Simulation summary

- AsBiO5Pb (C2/m), (11-1) slab, top layer Pb, then O, from the bulk band edges: DFT-r2SCAN electron affinity 2.89 eV
- O4PtV (I41md), (110) slab, top layer 2 O, then PtV, from the bulk band edges: DFT-r2SCAN electron affinity 5.82 eV
- ZrS3 (Cmcm), (130) surface, ending in S over S and ZrS, from the bulk band edges: r2SCAN+rVV10 electron affinity 4.69 eV
- alpha-AgF2 (Pbca), (100) surface, ending in half a plane of Ag over F, from the bulk band edges: DFT-HSE06 electron affinity 5.94 eV